* bare (0001)-oriented α-Al2O3 substrate, ordered monolayer of the sulfonic acid C12H26O3S (R-SO3H → RSO3* + H*, R = dodecyl, H* on a surface anion), 5.11 molecules/nm², 1 per cell: rev-vdW-DF2 number of gauche bonds in the tails 0 per cell, mean number of bonds to the surface 2 per molecule, mean bond length from the molecule's O to the surface's Al 1.99 Å
* bare (-111)-oriented monoclinic HfO2 surface, ordered monolayer of the alcohol C18H38O (R-OH → RO* + H*, R = octadecyl, H* on a surface anion), 2.29 molecules/nm², 1 per cell: rev-vdW-DF2 number of gauche bonds in the tails 0 per cell, mean number of bonds to the surface 1 per molecule, bond length from the molecule's O to the surface's Hf 2.02 Å